## orthorhombic W4IrPtNi2Al8 [Fmm2]
r²SCAN results
formation energy per atom: -0.36 eV/atom

## trigonal W2TiMoTe8 [P3m1], +1.6% strain along the [1-100] axis, no transverse cell relaxation
LDA results
computed bandgap: 0.00 eV

## tetragonal MgAg2SiTe4 [I-42m], -1.5% strain along the [110] axis, no transverse cell relaxation
M08-SO results
computed bandgap: 3.01 eV

## AgSnCl3 [P1]
MACE-MPA-0 (machine-learned potential) results
shear modulus (VRH average): 4.53 GPa
VRH Young's modulus: 11.95 GPa
Voigt-Reuss-Hill Poisson ratio ν_VRH: 0.318
longitudinal sound speed in the polycrystalline material: 2.287 km/s
polycrystalline shear wave velocity: 1.182 km/s
θ_D from the mean sound velocity: 121.5 K